Within transition-state theory on r2SCAN+rVV10, the reaction Si-O + HCl → Si-Cl + H-O of one molecule with one Si-O bond in BPSG with an atomic ratio B:P:Si = 3:2:14 (modeled as Si<sub>28</sub>B<sub>6</sub>P<sub>4</sub>O<sub>75</sub>) (at one 1.61 Å bond picked as typical, with the attacked Si bonded to 4 O, and the leaving O to 2 Si at an angle of 147° to the bond) (remark: not checked against measurements; the glass is a bond-switching model; the highest of 2 saddles; rough, as the saddle's unstable mode wasn't resolved; no tunnelling or back reaction) is found to have a log10 of the pre-exponential factor in s⁻¹ at 25 °C, including the zero-point contribution of 10.7, a base-10 logarithm of the unimolecular rate constant in s⁻¹ for reaction of the pre-reactive complex at 400 °C of -3.1, a log10 of the reaction rate per bond in s⁻¹ at 400 °C, in equilibrium with the gas at 1 bar of -7.3, a log10 of the pre-exponential factor in s⁻¹ at 400 °C, including the zero-point contribution of 11.3, a base-10 logarithm of the unimolecular rate constant in s⁻¹ for reaction of the pre-reactive complex at 900 °C of 3.2 and a log10 of the reaction rate per bond in s⁻¹ at 900 °C, in equilibrium with the gas at 1 bar of -2.0. the Ag-doped Σ13 (431)[-111] symmetric tilt GB in fcc Cu (substituting for Cu, 3.07 solute atoms per nm²) was studied in r2SCAN + Landauer transport (remark: this method missed its lab check on pure metals' clean boundaries; may not be converged), where its solute contribution to the specific grain boundary resistance equals 0.027 fΩ m², its area-normalized resistance equals 0.169 fΩ m², its mean electron reflection probability equals 16.3 % and its Landauer conductance per unit cross-sectional area equals 0.9678 ×10¹⁵ S/m². Within r2SCAN+rVV10, substitutional iridium on the bismuth site in rhombohedral Bi<sub>2</sub>Te<sub>3</sub> is found to have a nearest-neighbor Ir-Te distance (charge state 0) of 2.70 Å and a distance of the Ir atom from the lattice site, charge 0 of 0.31 Å. Within ωB97X-D3(BJ), the gas-phase oxygen transfer MoCp(CO)(NO) + N2O → MoOCp(CO)(NO) + N2 is found to have a Mo-O bond length in the first product (bond formed by the reaction) of 1.72 Å, a Mayer's bond order for the new molybdenum-oxygen bond in the first-listed product of 1.87 and a Hirshfeld atomic charge of molybdenum in product 1 of 0.58 e. Within DD-PBE0 on HSE06 geometries, substitutional lanthanum on the hafnium site complexed with a vacant oxygen site in ordered Hf<sub>0.5</sub>Zr<sub>0.5</sub>O<sub>2</sub> (space group Pc) (polar orthorhombic phase, Hf and Zr in alternate (001) planes, charge 0, spin 1/2, on the O site with 2 Hf and 1 Zr at a mean 2.11 Å, about C1 symmetry, nucleus: O with 2 Hf at 2.03 to 2.24 Å and 1 Zr at 2.15 Å, 4.02 Å from the atom with the most spin) is found to have an isotropic hyperfine parameter a for ¹⁷O of -7.40 MHz, an anisotropic part b of the ¹⁷O hyperfine interaction (A∥ = a<sub>iso</sub> + 2b) of -1.99 MHz, a quadrupolar coupling constant χ of oxygen-17 of 1.62 MHz and a local spin population from Voronoi analysis of 0.035 electrons. A single additional Hf atom in HfSi (space group Pnma) (having taken the site of one Si, which it pushed off) was studied in RPBE + dilute-defect thermodynamics (remark: not checked against measurements), where its effective energy of formation of the defect at low temperature, stoichiometric crystal equals 7.47 eV. An O atom (bonded to 4 Zn; 3.87 Å from the defect) at an O vacancy holding two H (charge +2; as one H on metal and a hydroxyl; the missing O was bonded to 4 Zn; nearest metals Zn at 1.9 Å, Zn at 2.0 Å, Zn at 2.4 Å, Zn at 2.7 Å and Zn at 3.5 Å) in amorphous Ga-Zn-O with Ga:Zn = 1:5 was studied in r2SCAN (remark: such values missed their lab check; a learned potential made the glass), where its C_Q(¹⁷O) equals -2.76 MHz and its EFG tensor asymmetry equals 0.88. Substitutional copper on the silicon site in 3C-SiC (space group F-43m) (net spin 2 μB at charge +1 and 3 μB at charge 0) was studied in HSE06 (remark: the spin is unsure), where its donor level (+/0) above E<sub>v</sub> equals 0.17 eV and its donor level (+/0) below E<sub>c</sub> equals 2.06 eV. Substitutional chromium on the aluminum site in Al<sub>7</sub>BN<sub>8</sub> (space group Cm) (an ordered alloy, on the 4b site with 4 N neighbours at a mean 1.90 Å) was studied in HSE06 (remark: this method missed its lab check on levels), where its PL band width W(300 K) for electron capture by the +1 state equals 0.80 eV. the gas-phase protolysis Pt(MeCp)(CH3)I2 + HI → Pt(MeCp)I3 + CH4 was studied in r2SCAN-D4//ωB97X-D3(BJ) (remark: the same calculation in ωB97M-V missed its lab check on transition metals' reaction enthalpies), where its H(products) − H(reactants) at 298 K equals -81.8 kJ mol⁻¹. A surface O atom (bonded to Si, and to Sb of the adsorbate; 0.3 Å below the adsorbate-free surface's top heavy atom) beside the adsorbed product of the step O-SbCl2* + H → O-SbCl* + HCl (earlier: SbCl3 binds at O-H and loses Cl as HCl) on SiO<sub>2</sub>(101) (α-cristobalite, single SiOH: 4.9 nm⁻²) (coverage 0.61 per nm²) was studied in r2SCAN ΔSCF on r2SCAN+rVV10 geometries (remark: its lab check passed, but had no case like this; the product may have lower forms; less sure, as electrons probably drifted into a level that the hole pulls down), where its binding energy E<sub>b</sub> of the oxygen 1s level with respect to the vacuum level of the surface without adsorbates (calibrated to one measured line) equals 537.13 eV, its E<sub>B</sub>(O 1s) − E<sub>B</sub>(substrate O 1s) equals -0.84 eV and its final-state contribution to the O 1s core-level shift relative to the substrate peak equals -0.63 eV. An O atom (bonded to 1 In and 3 Ga; 3.32 Å from the defect) at interstitial H (charge +1; as a hydroxyl; nearest metals Zn at 2.5 Å, Ga at 2.5 Å, Ga at 2.6 Å, Zn at 2.6 Å and Ga at 2.7 Å) in amorphous In-Ga-Zn-O (In:Ga:Zn = 1:4:1) was studied in HSE06 on r2SCAN geometries (remark: such values missed their lab check; a learned potential made the glass), where its C_Q(¹⁷O) equals 4.16 MHz. an As dangling bond (backed by one As, one Ga and one In) near the interface of Al2O3 on As-terminated In0.5Ga0.5As(001) (1.4 Å into the In0.5Ga0.5As from interface 2, the lower As-terminated (001) face of In0.5Ga0.5As against Al2O3, total charge 0, reaction: As-H + H2O → As-OH + H2) was studied in RPBE (remark: one path at one site in one model; an end point may not be fully relaxed; may include a change elsewhere in the stack; more than one step, with one saddle converged; the path dips below its start; not checked against measurements), where its activation barrier in the forward direction equals 1.39 eV. Within HSE06, Be on Ga's site next to P on N's site in wurtzite GaN (space group P63mc) (in its lowest form at each charge) (remark: not checked against measurements) is found to have a Fermi level above E<sub>V</sub> at which the stable charge state changes between 0 and -1, for a hydrostatic volume change of -1.5% of 1.188 eV, a Fermi level above E<sub>V</sub> at which the stable charge state changes between 0 and -1, for a hydrostatic volume change of +1.5% of 1.151 eV, a defect level E(0/-1) − E<sub>v</sub>, (001) biaxial strain of -2% of 1.203 eV, a defect level E(0/-1) − E<sub>v</sub>, (001) biaxial strain of +2% of 1.029 eV, an ε(0/-1) − E<sub>VBM</sub> for the lowest-energy orientation under [100] uniaxial stress at -1% strain of 1.125 eV and an ε(0/-1) − E<sub>VBM</sub> for the lowest-energy orientation under [100] uniaxial stress at +1% strain of 1.130 eV. An O atom (bonded to 1 In and 2 Ga; 2.88 Å from the defect) at an O vacancy holding one H (charge -1; as H on metal; the missing O was bonded to 3 Ga; nearest metals Ga at 1.9 Å, Ga at 2.1 Å, Ga at 2.4 Å, Ga at 2.7 Å and Ga at 3.4 Å) in amorphous In-Ga-O with In:Ga = 1:2 was studied in r2SCAN (remark: such values missed their lab check; a learned potential made the glass; it may ionize in a larger cell; metals trap two of the electrons, and in HSE06 such forms are almost never as stable as charge +1), where its C_Q(¹⁷O) equals 3.80 MHz and its EFG tensor asymmetry equals 0.53. Within RPBE ΔSCF on r2SCAN+rVV10 geometries, an O atom (bonded to C, and to 2 Mo of the surface) of intact adsorbed HCHO on bare Mo(110) (coverage 0.89 per nm²) (remark: not checked against measurements) is found to have a BE(O 1s) + Φ(adsorbate-free surface) − BE(O 1s, O bonded to C in HCHO gas) of -3.76 eV. Within optB88-vdW on rev-vdW-DF2 geometries, an ordered monolayer of the phosphonic acid C11H25O3P (R-PO(OH)2 → RPO3H* + ½ H2, R = undecyl) on bare Rh(111) (3.22 molecules per nm², 1 per cell) (remark: not checked against measurements) is found to have an energy of reaction per attached molecule starting from the unfunctionalised substrate and the gas (negative if downhill) of -2.75 eV. magnesium at the Σ9 (221)[1-10] symmetric tilt grain boundary in fcc iridium (one solute atom per 0.89 nm²) was studied in r2SCAN (remark: this method missed its lab check), where its impurity segregation energy from substitutional solution in bulk iridium, energetically most favourable site (negative if bound) equals -0.24 eV. Within rev-vdW-DF2//r2SCAN+rVV10, the reaction O-InCl2* + H2O → O-InCl(OH)* + HCl (co-reactant's ligand exchange; following O-H* + InCl3 → O-InCl2* + HCl; the grafted In is bonded to one O and one OH of the surface) on hydroxylated rutile SnO2(110), with 4.7 terminal OH and 4.7 bridging OH per nm² (1.29 nm² cell) (remark: r2SCAN+rVV10 missed its lab check on barriers; other bonds change too; sensitive to the slab's thickness) is found to have a ΔE‡_overall, largest rise from any state to a subsequent one, desorption step included of 1.38 eV. Within r2SCAN-D4/SMD//B3LYP-D4, the Si-Si bond of the SiGe cluster model Si(OH)<sub>3</sub>-Si(GeH<sub>3</sub>)<sub>3</sub> undergoing oxidation by HO<sub>2</sub>⁻ in aqueous solution (3 further explicit waters, etchant at 1 mol/L, multistep oxidation) (remark: this method missed its lab check) is found to have a Gibbs free energy of activation ΔG‡ at 25 °C for the greatest climb from the reactants or any previously reached minimum of 44.2 kJ mol⁻¹ and a log10 of the per-bond transition state theory rate in s⁻¹ at 25 °C in 1 M etchant of 5.0. Within harmonic transition-state theory on r2SCAN+rVV10//rev-vdW-DF2, the reaction SiCl2F* → SiClF* + Cl* on Si/Ti-terminated Ti5Si3(0001) (remark: the same calculation in rev-vdW-DF2 missed its lab check on barriers; run without spin, with rev-vdW-DF2's change with spin added; the program warned about an electronic state) is found to have a log10(k<sub>f</sub>/s⁻¹) at 200 °C of 4.0, a log10(k<sub>f</sub>/s⁻¹) at 300 °C of 5.5, a log10(k<sub>f</sub>/s⁻¹) at 400 °C of 6.6 and a lg(k<sub>rev</sub>/s⁻¹) at 300 °C, site-normalised, unit coverages of -6.0. Within RPBE on r2SCAN geometries, dissolved Co in TiSi2 (space group Cmcm) (rich limits set by the pure elements or spontaneous vacancies, ignoring other compounds) (remark: not checked against measurements) is found to have a Q<sub>int</sub> (equilibrium, Ti-rich, from the most stable site) of 4.06 eV and a Q<sub>int</sub> (equilibrium, Si-rich, from the most stable site) of 3.49 eV. Within r2SCAN, the recoil ejection of N from the surface of unsupported ML h-BN (kick 50° from the outward normal at a random open azimuth to the N atom, which has 3 N-B bonds to the surface and is outermost, 4.06 nm² cell at 0 K) is found to have an average N-B bond length to the surface before the kick of 1.44 Å, a Bader partial charge on the recoil nitrogen atom before it is kicked of -2.22 e and a pre-recoil average Bader net charge of the boron atoms bonded to it of 2.22 e. The ligand transfer Cl* + H(Me2amd) → Me2amd* + HCl (Me2amd = N,N'-dimethylacetamidinate), which hands Me2amd to a top Co atom (originally bonded to 5 Cl) on (10-14) surface of CoCl<sub>2</sub> (1.49 nm² cell) was studied in rev-vdW-DF2//r2SCAN+rVV10 (remark: not checked against measurements; the product has a lower form), where its energy of reaction between the separated reactants and the separated products equals 0.55 eV and its desorption energy of the volatile product equals 0.40 eV.